Calculated properties

ZnIn<sub>2</sub>Se<sub>4</sub> (zinc indium selenide) (No. 42) / PBEsol+U (remark: doubtful: it includes the strain energy of another functional's geometry) / energy relative to the I-4 ordering 1.507 meV/atom
Ag2 Al1 In1 Se4 (No. 42) / PBE+D3(BJ) (remark: doubtful: it includes the strain energy of another functional's geometry) / energy relative to the I-4 ordering 19.94 meV/atom